Calculated properties

Crystal, Symmetry, Case, Method, Remark, Result
an isolated pair of neutral Be and Ba atoms, -, "lowest electronic state found, relative to the separate atoms", scalar-relativistic LDA, not checked against measurements, E_int at R = 0.4 Å 903.2 eV; E_int at R = 0.45 Å 674.5 eV; E_int at R = 0.5 Å 511.4 eV; E_int at R = 0.6 Å 302.7 eV; E_int at R = 0.7 Å 187.1 eV; E_int at R = 0.8 Å 121.8 eV
low-density non-crystalline InGaZnO₄ (mass density 5.53 g/cm³), -, "Zn atom (with a share of the trapped electrons; neighbours O at 1.88 and 2.10 Å; nearest metal Ga at 2.50 Å; 1.52 Å from the defect) at an O vacancy (charge 0; the missing O was bonded to 2 In, 1 Ga and 1 Zn; nearest metals Zn at 1.5 Å, Ga at 1.6 Å, In at 2.3 Å, In at 2.6 Å and Zn at 3.8 Å)", HSE06 on r2SCAN geometries, such values missed their lab check; a learned potential made the glass, C_Q (e²qQ/h) of ⁶⁷Zn -45.7 MHz; EFG tensor asymmetry 0.83
N_O defect in a-In-Ga-Zn-O with a cation ratio of In:Ga:Zn = 3:1:2, -, "4-fold O site, pre-defect In–O distances 2.08/2.16/2.20/2.28 Å", DD-PBE0, "a learned potential made the glass; not checked against measurements, and a related check on crystals missed; a single hole may be bound too weakly; one site in one model", Ec − ε(+/0) 1.47 eV; Ec − ε(0/-) 1.45 eV; ε(+/0) − Ev 1.63 eV; ε(0/-) − Ev 1.65 eV
ordered Hf₀.₅Zr₀.₅O₂, Pc, "complex formed by an oxygen vacancy and fluorine replacing oxygen, polar orthorhombic polymorph, Hf/Zr ordered in alternate (001) layers, net charge -3, O sites with coordination shells [2 × Hf at 2.04–2.13 Å + 1 × Zr at 2.17 Å] and [2 × Zr at 2.04–2.16 Å + 1 × Hf at 2.13 Å]", r²SCAN, -, net atomic charge from Bader analysis for one Zr atom 1.1 Å from the center of the defect 1.37 e; net atomic charge from Bader analysis for one O atom 2.1 Å from the center of the defect -1.36 e; net atomic charge from Bader analysis for one O atom 2.3 Å from the center of the defect -1.33 e; net atomic charge from Bader analysis for one Hf atom 2.4 Å from the center of the defect 2.05 e; net atomic charge from Bader analysis for one Zr atom 2.8 Å from the center of the defect 2.10 e; net atomic charge from Bader analysis for one Zr atom 2.9 Å from the center of the defect 2.65 e
"Y/Nb co-substituted Pca2₁ ZrO₂ (Y on 12.5% of cation sites, Nb on 12.5% of cation sites)", -, "σ = 0, one Zr₂₄Y₄Nb₄O₆₄ SQS supercell, coherent polarization reversal with polar/spacer layer exchange", GGA-PBEsol, not checked against measurements, "activation barrier for ferroelectric switching 25.4 meV per formula unit; energy of the switched state referenced to the as-built state, dopants staying on the same sites -4.9 meV per formula unit; Psp (half the switching charge along c) 52.8 μC/cm²"
amorphous Ta3N5, -, "reaction Ta-N + H2O → Ta-OH + H-N of one molecule with one Ta-N bond, at one 2.09 Å bond picked as typical, with the attacked Ta bonded to 5 N, and the leaving N to 4 Ta at angles of 97°, 99° and 148° to the bond", r2SCAN+rVV10, not checked against measurements; a learned potential made the glass; other bonds change too; the search is unsure in glasses with a metal, E(pre-reaction complex) − E(empty glass) − E(free molecule) -0.60 eV
reaction IrCp(CO)2* + O* → Ir(cyclo[CCHCHCHCH])(CO)2* + OH* on Ir(211), -, -, harmonic transition-state theory on rev-vdW-DF2, this method missed its lab check on barriers, "lg(k_rev/s⁻¹) at 300 °C, site-normalised, unit coverages -9.3"
perovskite CaTiO₃ with 4 Ca replaced by La and 4 Ti by Ga in a supercell of 8 formula units, -, "single quasirandom atomic arrangement, relaxed to σij = 0", HSE06 on r2SCAN+rVV10 geometries, not checked against measurements; the perovskite cell's tilts and polarity may come from its cation order, relative energy ΔE referenced to 0.5 perovskite CaTiO₃ and 0.5 perovskite LaGaO₃ 21.8 meV per formula unit
amorphous InZnO_x (In/Zn = 2/1), -, "In atom (bonded to 5 O; to 6 O without the defect; 3.79 Å from the defect) at interstitial H (charge -1; as a hydroxyl; nearest metals Zn at 2.5 Å, Zn at 2.6 Å, In at 2.6 Å, In at 2.6 Å and In at 2.8 Å)", LAK on r2SCAN geometries, "such values missed their lab check, which had only other elements; a learned potential made the glass; it may ionize in a larger cell; metals trap two of the electrons, and in HSE06 such forms are almost never as stable as charge +1; includes a lasting rearrangement of the glass", nuclear quadrupole interaction constant C_Q(¹¹⁵In) 225 MHz
bare C54-TiSi2(001), -, "surface Si atom (bonded to 4 Ti and Si, and to Hf of the adsorbate; level with the adsorbate-free surface's top heavy atom; one of 2 alike) beside intact adsorbed Hf(NMe2)4, coverage 0.64 per nm²", r2SCAN on r2SCAN+rVV10 geometries, "the thin slab distorts; the surface is metastable, as it has a lower form", "ground-state q_Bader(Si) -0.75 e; final-state partial charge on Si from Bader analysis, including the charge of the core hole -1.17 e"
polar orthorhombic HfO₂, Pca2₁, "Mnᵢ diffusion, path: the lowest for long-range travel along one line, charge 0", HSE, a change of spin could lower the barrier; a rival form or path lies close; not checked against measurements, migration volume (positive if pressure raises the barrier) 6.7 Å^3
Ag₂ScAl, Fm3̄m, r2SCAN-relaxed structure, PBEsol + Boltzmann transport with a constant relaxation time, the same calculation in r2SCAN missed its lab check on Hall coefficients for a constant mean free path, low-field Hall coefficient R0 at T = 295 K 0.423 ×10⁻¹⁰ m³/C